Computed values

crystal, symmetry, system, functional, remark, result, experimental value
GaNaO2, "R-3m, rhombohedral", -, HSE06, -, calculated band gap 5.01 eV, -
Al2BaMg2N4, "Cm, monoclinic", H interstitial defect (H_i), "r2SCAN, against HSE06's band edges", -, "defect's deepest level, from the nearer band edge 0.69 eV; defect's donor level, below the conduction-band bottom 0.69 eV; defect's acceptor level, above the valence-band top 2.64 eV", -
PPbPt4, "P4/nmm, tetragonal", -, r²SCAN, -, volume 17.4 Å³ per atom, -
hexagonal Li2O2, "P63/mmc, hexagonal", "ion: Li, by: vacancy, directions: 3", "r2SCAN (on a learned potential's structures, which DFT didn't relax again where its forces were small, with any size correction from that potential's own relaxations)", -, migration barrier for Li by vacancies in all three directions 0.40 eV, -
BrClO2Y2, "P4mm, tetragonal", -, r²SCAN, -, volume 19.5 Å³ per atom, -
Li2NiSi3, "P63/mmc, hexagonal", -, r²SCAN, -, density 3.28 g/cm³; energy above competing phases -11 meV/atom; cohesive energy 3.98 eV/atom; states at Fermi level 0.13 per eV per atom, -
Al3BO6, P21, -, LDA, -, volume 8.1 Å³ per atom, -
arsenic in Ga32In4N36, -, -, VASP (HSE06 on PBE+U geometries), -, level above the valence edge 0.4546 eV; barrier to hole capture 0.0282 eV; luminescence energy 2.05 eV; radiative electron capture coefficient 5.51 10⁻¹³ cm³/s, -
δ-NNb, -, (111) slab, r2SCAN+rVV10, perhaps lowered by a distortion, surface energy 2.44 J/m², -
CdCl2-type Br2Cd, "R-3m, rhombohedral", -, r2SCAN+rVV10, -, density 5.24 g/cm³; energy above competing phases -110 meV/atom; cohesive energy 2.48 eV/atom, "density = 5.192 g/cm³ (C19), cohesive energy = 2.27 eV per atom"
Rb3LuI6, P21/c, -, HSE06, -, calculated least direct gap 4.84 eV, -
B2CNi2Tm, "I4/mmm, tetragonal", -, r²SCAN, -, density 8.44 g/cm³; energy above competing phases -37 meV/atom; states at Fermi level 0.56 per eV per atom, -
LiTm2AsS2, P63/mmc, -, HSE06, 4f levels left out, calculated least direct gap 2.02 eV, -
H2N-Si-O-Si(NH)-H dimer configuration, -, -, "VASP (PBE, half hole)", -, O 1s shift -0.79 eV; Si 2p shift of the right atom 1.35 eV, -
"InAs:Be (47% GaAs, [Be] = 10^19.3 cm⁻³, growth temperature 900 °C, anion share 0.6)", -, -, VASP (PBEsol with hybrid band edges), -, log10 of the holes per cm³ 19.30; log10 of the compensating charge per cm³ 16.95; log10 of the solubility per cm³ 19.89; supersaturation -0.268 eV, -
Br2OTi, "Imm2, orthorhombic", -, r2SCAN+rVV10, -, net magnetic moment 0.00 μB per atom, -